HSE predicts that an O vacancy near the interface of HfSiO4 on Si(001) (7.4 Å into the amorphous HfSiO4 from interface 2, the lower (001) face of Si against HfSiO4, at a site bonded to 1 Hf + 1 Si) (remark: one site in one model) has a spin-only total magnetic moment of the supercell, charge state +1 of 1 μ_B, a shortest distance between neighboring atoms across the vacancy, Si-Hf, charge state +1 of 4.54 Å and a maximum on-site spin moment from Hirshfeld partitioning, on Si, charge state +1 of 0.66 μ_B.
r²SCAN gives B on Si's site near the interface of SiO2 on Si(001) (model 2) (in the amorphous SiO<sub>2</sub>, 0.6 Å away from interface 1) (remark: one site in one model; the same calculation in HSE06 missed its lab check) a thermodynamic charge-state transition energy (+1/0) from the top of the silicon valence band of 0.01 eV and a thermodynamic charge-state transition energy (0/-1) from the top of the silicon valence band of 0.70 eV.
r2SCAN ΔSCF on r2SCAN+rVV10 geometries gives an O atom (bonded to Mo; one of 2 alike) of intact adsorbed MoO2Cl2 on AlN(10-10), with one F on each top Al and one H on each top N (θ = 1.08 nm⁻²) (remark: its lab check passed, but had no case like this) a BE(O 1s) relative to E<sub>vac</sub> of the surface prior to adsorption (single-line experimental calibration) of 537.09 eV.
collision-limit rate theory on PW6B95-D3(BJ)//ωB97X-D3(BJ) predicts that the gas-phase protolysis Sn(NH2)2Cl2 + NH3 → Sn(NH2)3Cl + HCl (remark: the same calculation in ωB97M-V missed its lab check on rates; no saddle was found, and the real rate may be far lower) has an upper-bound log₁₀[k<sub>∞</sub>(100 °C)/(cm³ molec⁻¹ s⁻¹)] of -21.5, an upper-bound log₁₀[k<sub>∞</sub>(200 °C)/(cm³ molec⁻¹ s⁻¹)] of -18.9, an upper-bound log₁₀[k<sub>∞</sub>(300 °C)/(cm³ molec⁻¹ s⁻¹)] of -17.2 and an upper-bound log₁₀[k<sub>∞</sub>(400 °C)/(cm³ molec⁻¹ s⁻¹)] of -16.0.